SrFeAl4 in Pmma by r²SCAN (remark: metallic, and in good metals electrons carry most of the heat) → ratio of bulk modulus to shear modulus 1.25, longitudinal acoustic velocity 5.75 km/s, transverse acoustic velocity 3.58 km/s, vm 3.94 km/s, TD 437 K, lower limit of lattice thermal conductivity 1.0 W/mK
tetragonal La2Au4Al3Sn in #115 by r²SCAN → interband imaginary permittivity ε″ at 3 eV 9.7, interband imaginary permittivity ε″ at 5 eV 7.8